Within r2SCAN meta-GGA, a neutral vacant nitrogen site (site 1 of 5) in aluminum nitride (AlN) [R3m, No. 160] (70 atoms per supercell) is found to have a net spin magnetic moment per cell of 1 Bohr magnetons and a max. atomic spin moment ms of 0.070 Bohr magnetons.

Within HISS, 2H-MoS2 [P63/mmc] is found to have a theoretical largest energy gap near the Fermi level of 1.516 eV and a theoretical HOMO-LUMO gap of 1.516 eV.

Within BLYP, a (100) film of W2RuNi (about 8 Å thick ({110} on the underlying tetragonal axes), with Ir for the outermost Ni) is found to have an E_vac − EF of 4.50 eV.

Within DFT (PBEsol), a (110)-oriented ZrCd surface [P4/nmm, No. 129] (film 8.7 angstroms in thickness) is found to have an average DOS within approximately ±0.2 eV of the Fermi level of 0.855 states/eV per atom.

Within rev-vdW-DF2, the (110) surface of VPt4Pd2 [C2/m] (3.5 Å film) (remark: doubtful: it includes the strain energy of another functional's geometry) is found to have an E_surf of 2.24 J/m^2.

A (0001) film of V4Mo (about 9 Å thick ({111} on the underlying cubic axes), with Nb for the outermost V) was studied in DFT (PBEsol), where its avg. NN distance rNN equals 2.531 Å, its distance between the outermost atomic planes equals 7.723 Å and its distance from a substituted site to the nearest host atom in the film equals 2.590 Å.

Within HSE06 hybrid DFT, a (11-20)-oriented SrCu₂Sn surface [R-3m, No. 166] (film 8.9 angstroms in thickness) is found to have a theoretical energy gap of 0.00 eV.

Within HSE06 hybrid DFT, Zn₈Se₃Te₅ [Cm, No. 8] is found to have a theoretical largest energy gap near the Fermi level of 1.718 eV and a theoretical HOMO-LUMO gap of 1.718 eV.

Rb₄HfTe₄ [I-42m, No. 121] was studied in HSE06 hybrid DFT, where its theoretical largest energy gap near the Fermi level equals 3.136 eV and its theoretical HOMO-LUMO gap equals 3.136 eV.

A neutral tantalum-on-platinum antisite (next to 3 S and 3 Se) in TaPt₂S₂Se₄ [P3m1, No. 156] (36 atoms per supercell) was studied in r2SCAN+D3(BJ), where its average DOS within approximately ±0.4 eV of the Fermi level equals 0.358 states/eV per atom.

Within r2SCAN meta-GGA, a neutral vacant barium site (next to 13 Ba and 1 Mg) in Ba₈Mg [I4/mmm, No. 139] (Mg-rich case, periodic cell with 27 atoms) is found to have a defect formation enthalpy ΔHf of 0.91 eV.

The (010) surface of Fe5Si [Cmmm] (5.9 Å film) was studied in HSE06 hybrid DFT, where its average DOS within approximately ±0.2 eV of the Fermi level equals 0.319 states/eV per atom, its spin polarization around the Fermi energy equals -25.19 % and its max. atomic spin moment ms equals 3.109 Bohr magnetons.

A sheet of NbS2 [R3m] (1 layer) was studied in r2SCAN+D3(BJ), where its cleavage energy equals 0.55 J/m^2.

Rh4Ni [I4/m] was studied in SevenNet-l3i5 (machine-learned potential), where its cell volume per atom equals 13.7 Å³ per atom.

Within DFT-LDA, the (101) facet of iron disilicide (FeSi₂) [P4/mmm, No. 123] (film 11.9 angstroms in thickness) is found to have an average DOS within approximately ±0.2 eV of the Fermi level of 0.388 states/eV per atom.

Within HSE06 hybrid DFT, a (100)-oriented Sc₂Ni₂Si surface [Immm, No. 71] (film 7.8 angstroms in thickness) (remark: doubtful: the k-mesh, or the interpolation on it, may be too coarse) is found to have an average DOS within approximately ±0.2 eV of the Fermi level of 0.578 states/eV per atom.